Computed values

Li5Mg2Ag5 (#12) by DFT (r2SCAN) -> density 5.13 g/cm³, energy above competing phases 18 meV/atom, cohesive energy 2.30 eV/atom, states at Fermi level 0.32 per eV per atom
RbNaZn3O4 (#8) by DFT (r2SCAN) -> density 4.97 g/cm³, energy above competing phases 8 meV/atom, cohesive energy 3.53 eV/atom
Sr2NiTeO6 (#87) by r2SCAN+U -> density 6.12 g/cm³, energy above competing phases -28 meV/atom; vs measured: Sr2NiTeO6 (monoclinic distorted perovskite, C2/m): density 6.15 g/cm³ (X-ray density, X-ray diffraction)
Sc2TeI2 (R-3m) by r2SCAN+D4 -> density 5.09 g/cm³, energy above competing phases 13 meV/atom, states at Fermi level 0.52 per eV per atom
Sc5Te4 (#87) by r2SCAN+rVV10 -> density 5.06 g/cm³, energy above competing phases 66 meV/atom, cohesive energy 4.59 eV/atom, states at Fermi level 0.69 per eV per atom
Ca3Ti2O7 (#36) by DFT (r2SCAN) -> density 3.81 g/cm³, energy above competing phases 11 meV/atom, cohesive energy 6.36 eV/atom; vs measured: density 3.75 g/cm³ (annealed at 1200 C)
Sc2TiO5 (#36) by r2SCAN+rVV10 -> density 3.65 g/cm³, energy above competing phases 6 meV/atom, cohesive energy 7.16 eV/atom
NbRuB (#51) by DFT (r2SCAN) -> density 9.32 g/cm³, energy above competing phases 9 meV/atom, cohesive energy 6.93 eV/atom, states at Fermi level 0.52 per eV per atom
Zn2TiON2 (#186) by DFT (r2SCAN) -> density 5.18 g/cm³, energy above competing phases -2 meV/atom, cohesive energy 4.60 eV/atom
NdYCl3 (#12) by r2SCAN+rVV10 -> density 4.18 g/cm³, energy above competing phases 3 meV/atom
Cd5OSe4 (#119) by DFT (r2SCAN) -> density 5.80 g/cm³, energy above competing phases 63 meV/atom, cohesive energy 2.63 eV/atom
Li3Ag6In (#11) by DFT (r2SCAN) -> density 7.61 g/cm³, energy above competing phases 37 meV/atom, cohesive energy 2.58 eV/atom, states at Fermi level 0.27 per eV per atom